Computed values

Crystal	Space group	Case	Functional	Result
Sr2GaTaO6	I4/m	N substituting for O (6-fold site), 1 in 24	DFT-PBE	largest spin moment on one atom 0.415 μB
MgZnSn2O6	R3	neutral Sn interstitial, 40-atom cell	DFT-PBE	largest shift of a host atom 1.216 Å